Calculations on the Σ19 (331)[1-10] symmetric tilt grain boundary in bcc W with r2SCAN + Landauer transport (remark: this method missed its lab check; may not be converged) yield a specific resistance (resistance × area) of 1.49 fΩ m², an electron reflection coefficient R (mean) of 55.0 % and an area-normalised Landauer conductance, G/A of 0.3689 ×10¹⁵ S/m².
Calculations on the Σ59 (553)[1-10] symmetric tilt grain boundary in fcc Ir with PBEsol + Landauer transport (remark: the same calculation in r2SCAN missed its lab check) yield a specific resistance (resistance × area) of 0.545 fΩ m², an electron reflection coefficient R (mean) of 51.5 % and an area-normalised Landauer conductance, G/A of 0.9452 ×10¹⁵ S/m².
Calculations on the Σ93 (825)[11-2] symmetric tilt grain boundary in fcc Rh with r2SCAN + Landauer transport (remark: this method missed its lab check; may not be converged) yield a specific resistance (resistance × area) of 0.406 fΩ m², an electron reflection coefficient R (mean) of 48.6 % and an area-normalised Landauer conductance, G/A of 1.197 ×10¹⁵ S/m².